Calculations on Bi3Li3O10Si2 [Pc, #7] with r2SCAN yield a shear modulus G of 35 GPa and an E-modulus of 83 GPa. Calculations on As2Au3Rb3 [R-3m, #166] with r2SCAN yield a shear modulus G of 8 GPa and an E-modulus of 22 GPa. With r2SCAN, we obtain for ordered Ta0.5Nb0.5O2 [I41/a, #88] a shear modulus G of 95 GPa and an E-modulus of 252 GPa. Calculations on LiAg3In [P21/m] with r2SCAN yield a shear modulus G of 24 GPa and an E-modulus of 65 GPa. Calculations on Ru2YZr [P4/mmm, #123] with r2SCAN yield a shear modulus G of 70 GPa and an E-modulus of 182 GPa. With r²SCAN+rVV10, we obtain for Sb8Te3 [R-3m, #166] a shear modulus G of 24 GPa and an E-modulus of 58 GPa. With r2SCAN, we obtain for Sc2Si [I4/mcm, #140] a shear modulus G of 51 GPa and an E-modulus of 126 GPa. Calculations on GeSY2 [R-3m, #166] with r2SCAN yield a shear modulus G of 48 GPa and an E-modulus of 119 GPa. Calculations on AlCo2Fe2 [R-3m, #166] with r2SCAN yield a shear modulus G of 106 GPa and an E-modulus of 265 GPa. Experimentally, O2Si (amorphous, fused quartz) has a Young's modulus of 73 GPa. Experimentally, O2Si (amorphous, fused silica) has a shear modulus of 31.2 GPa (listed as c44 of the isotropic solid). With r2SCAN, we obtain for ideal β-cristobalite O2Si a shear modulus G of 58 GPa and an E-modulus of 154 GPa. Calculations on Mn5Ga2Si [I4/mmm] with r2SCAN yield a shear modulus G of 85 GPa and an E-modulus of 209 GPa. Calculations on AlBiCd2O6 [P21/c, #14] with r2SCAN yield a shear modulus G of 81 GPa and an E-modulus of 212 GPa.